MACE-MPA-0+D3(BJ) (machine-learned potential) gives the (0001) surface of α-Ga2O3 [R-3c] (6.7 Å film) a surface energy σ of 1.27 J m-2.
r2SCAN+SOC gives the (001) surface of Hf2ZrMoPb2 [Immm] (15.1 Å film) an electronic DOS in a window of about ±0.2 eV centered on the Fermi energy of 0.466 states/eV per atom.
rev-vdW-DF2 gives an isolated sheet of bismuth sulphide (Bi2S3) [#166] (1-layer-thick film) (remark: doubtful: it includes the strain energy of another functional's geometry) a formation energy per atom of -0.43 eV per atom.
DFT (PBE) gives a beta-disilver telluride(010) slab (9.1 Å thick) an average nearest-neighbor distance of 2.785 Å, a geometric slab thickness excluding atomic radii of 8.532 Å and a smallest interatomic separation of 2.739 Å.
r2SCAN+rVV10 gives a CdMgTe2(11-20) slab [#160] (9.3 Å thick) (remark: doubtful: it includes the strain energy of another functional's geometry) a surface energy σ of 0.40 J m-2.
rev-vdW-DF2 gives an isolated sheet of Ge4SSe3 [#26] (2 monolayers) (remark: doubtful) an E_vac − E_CBM of 3.77 eV.
DFT (PBE) predicts that a neutral H interstitial defect in ZrHf3O8 [#121] (calculated in a cell of 24 atoms) has a displacement d_max of the most displaced host atom of 0.505 Å.
PBE+U gives an isolated sheet of PtMnSe4 a largest on-site spin moment of 3.609 μ_B.